Computed values

According to LAK, ordered Hf$_{0.5}$Ti$_{0.25}$Zr$_{0.25}$O$_{2}$ [P$\bar{4}$2m] (remark: doubtful: it includes the strain energy of another functional's geometry) has a mixing enthalpy with respect to P$\bar{4}$2m Hf$_{3}$ZrO$_{8}$ and P$\bar{4}$2m Ti$_{3}$ZrO$_{8}$ of -27.36 meV atom⁻¹.